DFT results

Formula	Space group	Theory	Result
ZrPtSn	P-62m	r²SCAN	volume 19.9 Å³ per atom
HfAgGe	P-6m2	rev-vdW-DF2	formation energy -0.19 eV per atom
RbAuH2I4	I222	vdW-DF3-opt2	volume 32.6 Å³ per atom
Cs2CaCl2I2	I4/mmm	r²SCAN	lattice constant a 5.485 Å; lattice constant c 19.15 Å; density 3.634 g/cm³; mean distance to the nearest neighbour 3.138 Å; mean distance from Cl to its 2 nearest neighbours 2.743 Å